r²SCAN gives PdTiS2 (space group R-3m) a V/N of 18.3 A^3/atom.

HSE06 gives Na2Cu2F7 (space group Imma) a calculated VBM–CBM gap of 0.87 eV.

r²SCAN gives CsNaRe2O8 (space group P-3m1) a shortest Re–O distance of 1.73 Å, a shortest Na–O distance of 2.35 Å and a shortest Cs–O distance of 3.17 Å.

r²SCAN predicts that CrNi6Al (space group P4/mmm) has a reflectance at a wavelength of 450 nm of 64 %, a reflectance at a wavelength of 550 nm of 69 %, a reflectance at a wavelength of 633 nm of 69 % and a reflectance at a wavelength of 650 nm of 69 %.

r²SCAN predicts that Ni8Ge2Si (space group C2/m) has a V/N of 11.2 A^3/atom.

r²SCAN predicts that TaNbRuPt (space group Pmmm) has a stiffness coefficient c44 of 129 GPa, a stiffness coefficient c55 of 129 GPa and a stiffness coefficient c66 of 125 GPa.

r²SCAN predicts that TlPuO2(CO3) (space group P63/mmc) has an electron eff. mass (ab plane) of 7.8 m_e and a conduction-band effective mass along c of 38 m_e.

r²SCAN predicts that Hf3Cu (space group Pm-3n) has a density of states at the Fermi level of 1.02 per eV per atom.